Calculated properties

Compound; System; Theory; Remark; Si 2p core-electron binding energy shift (ΔCEBE), with the average inside the silicon set to zero [eV]; Si 2p binding-energy shift in the initial-state approximation, referenced to the mean line inside the silicon [eV]; Si 2p final-state shift vs. the mean BE inside the Si layer [eV]
atomistic model 4 of SiO2 on the (001) surface of silicon; "Si atom (bonded to 1 H at 1.47 Å and 3 Si at 2.38 to 2.43 Å; 0.8 Å into the Si from the interface) in a stack"; PBEsol ΔSCF on HSE06 geometries; "atoms' shifts narrowly missed their lab check; one small model of the interface; the frozen core made Si's shifts 12% too large in test molecules"; 0.19; -0.09; 0.28